Computed values

crystal, symmetry, case, method, remark, formation energy [eV per atom], measured
C₂Co₆GeZn, P4/mmm, -, MACE-MPA-0 (machine-learned potential), -, 0.0, -
Nb₃O₈Zr, Pmm2, -, r2SCAN+rVV10, doubtful: it includes the strain energy of another functional's geometry, -2.9, -
Ba2HgB2O6, R-3m, -, DFT-PBE, -, -2.2, -
ordered Cd₀.₂₅Zn₀.₇₅O, P4/mmm, -, DFT (r2SCAN), -, -1.4, -
Si₄TaTi₂V, Pmmm, -, DFT-PBE, doubtful: it includes the strain energy of another functional's geometry, -0.4, -
GaIn₂Sb₃, P3m1, -, DFT (LDA), doubtful: it includes the strain energy of another functional's geometry, -0.1, -
SZn, P6₃mc, "initially P63mc, polymorph 1", DFT-PBEsol, -, -0.8, SZn (phase not stated): formation enthalpy -202.9 kJ/mol (298 K)
MoNa₂O₆Ti, Pmm2, -, DFT-PBE, -, -2.3, -
ordered In₀.₅Ga₀.₅Te, P-6m2, -, PBE+D3, -, -0.3, -
ZrPtSe4, P-3m1, -, PBE+D3(BJ), -, -0.9, -
O₅Ta₂, Cmmm, -, DFT-PBEsol, -, -2.9, O5Ta2 (phase not stated): formation enthalpy -2031.8 kJ/mol
beta-N₄Sn₃, P6₃/m, -, DFT-PBE, -, 0.3, -
O₆Pb₂SnTi, Pmm2, -, DFT (r2SCAN), doubtful: it includes the strain energy of another functional's geometry, -2.1, -
Co₆Cu, Cmcm, -, SevenNet-l3i5 (machine-learned potential), -, 0.2, -
AsBi₇Se₄, P3m1, -, PBE+D4, doubtful: it includes the strain energy of another functional's geometry, -0.2, -
VTaSi2, Pmm2, -, DFT-PBEsol, -, -0.4, -
GaSi, Fm-3m, -, DFT (LDA), -, 0.3, -
N₈Sn₆Sr, Imm2, -, MACE-MPA-0 (machine-learned potential), -, 0.1, -
ordered AlP₀.₅Sb₀.₅, P-4m2, -, r2SCAN+rVV10, -, -0.4, -
COZr₂, R-3m, -, DFT-PBEsol, doubtful: it includes the strain energy of another functional's geometry, -1.9, -
Ga4AsN3, Cm, -, LAK, doubtful: it includes the strain energy of another functional's geometry, -0.3, -
HgPb₄Se₆Sn, P-3m1, -, DFT (LDA), doubtful: it includes the strain energy of another functional's geometry, -0.5, -
TiPb2NbO6, Pmm2, -, DFT-PBEsol, -, -2.3, -
rutile NbO2, P42/mnm, -, SevenNet-l3i5 (machine-learned potential), -, -2.4, "formation enthalpy -797 kJ/mol, or -2.75 eV/atom (rutile type)"